First-principles data

## 2H-MoTe2 [P63/mmc], In on Mo's site
DD-RSH-CAM results
remark: this charge state isn't settled
shortest In–Te separation, defect charge +1: 2.86 Å
off-center displacement of In (charge state +1): 0.30 Å
shortest In–Te separation, defect charge 0: 2.84 Å
off-center displacement of In (charge state 0): 0.27 Å
shortest In–Te separation, defect charge -1: 2.87 Å
off-center displacement of In (charge state -1): 0.11 Å

## bare NiAl(110), C atom (in C4F4; bonded to 2 C, and to Ni and Al of the surface) of reacted hexafluorobutadiene (split into 2 × F (on Al) and C4F4 (on Al and Ni)), coverage 1.08 per nm²
r²SCAN ΔSCF on r²SCAN+rVV10 geometries results
remark: not checked against measurements; other products may be lower
core-level C 1s binding-energy shift (relative to C bonded to 2 C and F in gaseous C4F6, after adding the adsorbate-free surface's work function): -5.18 eV
initial-state part of the C 1s shift (relative to C bonded to 2 C and F in gaseous C4F6, after adding the adsorbate-free surface's work function): -2.01 eV
final-state (screening) part of the C 1s shift (relative to C bonded to 2 C and F in gaseous C4F6, after adding the adsorbate-free surface's work function): -3.17 eV

## freestanding (10-10)-oriented film of wurtzite ZnO (P63mc, 6 cation layers thick), (2×1) surface cell of 34 Å², 2 NH₃ adsorbed per side
r²SCAN+rVV10 results
remark: not checked against measurements
in-plane surface stress τ in the direction of the 6.46 Å cell vector (positive in tension): 0.33 N/m
tension-positive surface stress at right angles to the cell's 6.46 Å side: 0.58 N/m
shear surface stress along the 6.46 Å cell edge (absolute value): 0.12 N/m

## (11-20)-plane 180° domain wall of wz-SiC, polarity boundary, armchair orientation
r²SCAN+rVV10 results
remark: this method missed its lab check
wall-normal expansion: 3 pm

## the gas-phase reaction Mo(NEtMe)6 + NH3 → Mo(NH2)(NEtMe)5 + HNEtMe
r²SCAN-D4//PBE0-D3(BJ) results
remark: not checked against measurements
reaction enthalpy at 298 K: 1.1 kJ mol⁻¹

## O vacancy near the HfO₂/SiO₂/Si₀.₇₅Ge₀.₂₅(001) interface (Si₀.₇₅Ge₀.₂₅ strained to Si), 2.6 Å into the amorphous SiO2 from interface 1, the upper (001) face of Si0.75Ge0.25 against SiO2, total charge 0, reaction: among the atoms of Si-Si + H2, a step that breaks H-H and forms Hf-O, Si-H and Si-H
RPBE + transition-state theory with a kT/h prefactor results
remark: one path at one site in one model; a more direct path may be much lower; the reactants have a lower arrangement; not checked against measurements
common logarithm of the forward rate coefficient in s⁻¹, with zero-point correction, at 125 °C: -5.2
common logarithm of the forward rate coefficient in s⁻¹, with zero-point correction, at 400 °C: 2.4

## Ba5Al5Pb [P-6m2], r2SCAN structure
GGA-PBEsol results
Sharvin conductance per unit area through the (0001) plane: 0.176 ×10¹⁵ S/m²
Sharvin conductance per unit area through the (10-10) plane: 0.159 ×10¹⁵ S/m²
Sharvin conductance per unit area through the (11-20) plane: 0.166 ×10¹⁵ S/m²
Sharvin conductance per unit area through the (10-11) plane: 0.178 ×10¹⁵ S/m²

## dissociation of adsorbed RuOF into adsorbed RuF and O on N-precovered Ru(0001) (5.9 N atoms per nm²), slab cell with a surface area of 1.02 nm²
rev-vdW-DF2 results
remark: this method missed its lab check on clean surfaces' barriers
E_a from the adsorbed reactant: 0.14 eV
transition-state energy relative to the separately adsorbed products: 0.65 eV
transition-state destabilisation relative to the clean surface, both energies referenced to the gas (positive = less stable): 0.93 eV

## single Li atom on unsupported pristine trigonal-prismatic (1H) monolayer MoS₂ at 2% equibiaxial tensile strain
RPBE on r²SCAN+rVV10 geometries results
remark: the same calculation in r2SCAN+rVV10 missed its lab check; the saddle is unconfirmed
energy of the transition state for crossing the sheet, with the free atom as zero: 2.20 eV

## first-order saddle point on the gas-phase potential energy surface for CH₃CH₂SH + SiH(NH₂)₃ → H₂ + Si(NH₂)₃(SCH₂CH₃), singlet path; second reactant: a molecular model of a hydride on nitride; surface modeled: silicon nitride
ωB97X-D3(BJ) results
forming Si–S bond length: 2.53 Å
Mayer bond order (MBO) of the Si–S bond being formed: 0.59

## reaction Rh(acac)(CO)2* → Rh(acac)(CO)* + CO* on Rh(111) precovered with 10.2 Si per nm², 1.57 nm² cell, acac: acetylacetonate
r²SCAN+rVV10//rev-vdW-DF2 results
remark: the same calculation in rev-vdW-DF2 missed its lab check on clean surfaces' barriers; the slab's lower magnetic state isn't used; it binds differently on the clean surface
transition-state destabilisation relative to the clean surface, both energies referenced to the gas (positive = less stable): 0.90 eV

## gaseous Mo(CO)(PMe3)⁺, sextet, cation of: carbonyl(trimethylphosphine)molybdenum
r²SCAN-D4//ωB97X-D3(BJ) results
remark: the doublet is spin-contaminated, so the true gap may differ much
electronic energy of the S = 1/2 state with respect to the S = 5/2 state: 0.49 eV

## Mn + O dissociation channel of the isolated MnO molecule
r²SCAN-D4//ωB97X-D3(BJ) results
remark: not checked against measurements
bond dissociation energy (BDE) at 0 K: 4.82 eV

## dissociation of adsorbed NH into adsorbed H and N on Co/Si-terminated CoSi₂(110)
rev-vdW-DF2 results
remark: this method missed its lab check
E_a from the adsorbed reactant: 1.66 eV

## gallium(III) nitride, Ga-site Sb, neutral defects, 1 × 10²⁰ cm⁻³, directionally averaged
HSE06 (partly with r²SCAN force constants) + T-matrix and Boltzmann transport results
remark: the same calculation in r2SCAN missed its lab check
phonon thermal conductivity k_ph at 300 K for a Casimir length of 20 nm: 15.8 W/(m K)
phonon thermal conductivity k_ph at 300 K for a Casimir length of 100 nm: 31.8 W/(m K)
phonon thermal conductivity k_ph at 300 K for a Casimir length of 1000 nm: 51.8 W/(m K)

## an O vacancy holding two H in amorphous InGaZnO4 (cooled at 270 K/ps), 8 sampled sites that can trap electrons, Fermi level at the conduction band minimum
DD-PBE0 results
remark: a learned potential made the glass; not checked against measurements
fraction of sites for which q = +2 is the stable charge state: 75 %
fraction of sites for which q = 0 is the stable charge state: 25 %